DFT results

compound, space group, system, theory, remark, result
sapphire (alumina), -, "C-for-Al substitution adjacent to a Ca-for-Al substitution, charge +1, spin 1/2, about C1 symmetry, nucleus: O with 2 Al at 1.80 to 1.83 Å and 1 Ca at 2.08 Å, with the most spin", HSE, "a lower, rearranged state exists", isotropic ¹⁷O hyperfine coupling a -78.1 MHz; axial ¹⁷O hyperfine coupling b (A∥ = a + 2b) -106 MHz; quadrupole coupling eQVzz/h of ¹⁷O -12.1 MHz; field-gradient asymmetry η 0.26; net spin on the atom (in its Voronoi cell) 0.665 electrons; net s spin on the atom (in its PAW sphere) 0.014 electrons
monoclinic HfO2, P21/c, "N on O's site next to Sr on Hf's site, charge +2, spin 1/2, on the O site with 3 Hf at a mean 2.08 Å, about C1 symmetry, nucleus: O with 1 N at 1.34 Å, 2 Hf at 2.14 to 2.36 Å and 1 Sr at 2.37 Å, 1.34 Å from the atom with the most spin", PBEsol on HSE06 geometries, -, isotropic ¹⁷O hyperfine coupling a -5.37 MHz; axial ¹⁷O hyperfine coupling b (A∥ = a + 2b) -25.3 MHz; quadrupole coupling eQVzz/h of ¹⁷O -11.0 MHz; net spin on the atom (in its Voronoi cell) 0.148 electrons
monoclinic ZrO2, P21/c, "Co on Zr's site, charge -2, spin 3/2, about C1 symmetry, nucleus: O with 3 Zr at 2.11 to 2.21 Å and 1 Co at 2.23 Å, 2.23 Å from the atom with the most spin", HSE, -, isotropic ¹⁷O hyperfine coupling a -9.28 MHz; axial ¹⁷O hyperfine coupling b (A∥ = a + 2b) -1.94 MHz; quadrupole coupling eQVzz/h of ¹⁷O -0.72 MHz; field-gradient asymmetry η 0.42; net spin on the atom (in its Voronoi cell) 0.024 electrons; net s spin on the atom (in its PAW sphere) 0.003 electrons